{"compound": "Ga2AlSb3", "space_group": "P3m1", "system": "(11-20) surface, 4.4 Å film", "method": "DFT-PBE", "EA [eV]": 3.83}
{"compound": "AlGaSb2", "space_group": "P-4m2", "method": "r2SCANh+D4", "remark": "doubtful: it includes the strain energy of another functional's geometry", "ΔE_mix vs. F-43m GaSb and F-43m AlSb [meV/atom]": 3.418}